[HSEsol] FeTi (Pm-3m, No. 221): spin moment of titanium = 1.26 Bohr magnetons, spin moment of iron = 2.62 Bohr magnetons